DFT results

1. ordered W0.5Mo0.5Si2 in Cmmm, (010) surface plane, slab thickness = 11.8 Å: AM05 (remark: doubtful: it includes the strain energy of another functional's geometry) specific surface energy 2.82 J m-2
2. GaAl2P3 in Imm2, (010) surface plane, slab thickness = 17.5 Å: DFT (LDA) specific surface energy 1.12 J m-2
3. InGaPSb in R3m, (11-20) surface plane, slab thickness = 8.6 Å: MACE-MPA-0 (machine-learned potential) specific surface energy 0.26 J m-2
4. TiZrCN in P4/mmm, (110) surface plane, slab thickness = 6.7 Å: DFT (r2SCAN) specific surface energy 1.34 J m-2